Q: What does MACE-MPA-0 (machine-learned potential) give for ScSbY$_{2}$O$_{6}$ (R3, rhombohedral)?
A: The elastic constant C11 is 142.9 GPa, the elastic constant C12 is 140.3 GPa, the elastic constant C13 is 53.87 GPa, the elastic constant C33 is 87.29 GPa and the elastic constant C44 is 11.92 GPa.